Simulation summary

At the HSE06 hybrid DFT level, neutral antisite Ge on the Ta sublattice in YTaGe (I4/mmm, no. 139) (30-atom supercell) shows a density of states within about 0.4 eV of the Fermi level of 0.610 states/eV per atom. According to PET-OMat-S+D3(BJ) (machine-learned potential), Mg₂HgZnSe₄(100) surface (I-42m, no. 121) (slab thickness = 14.8 Å) has a surface energy of 0.88 J/m². At the BLYP level, neutral O in an interstitial position in Ni₄CuIn (F-43m, no. 216) (24-atom supercell, elemental reference states) (remark: not the ground state; doubtful: it includes the strain energy of another functional's geometry) shows a formation energy of 0.08 eV. According to DFT (PBEsol), the (100) surface of HfCuGe2 (P4/nmm) (9.4 Å film) has a work function of 4.46 eV.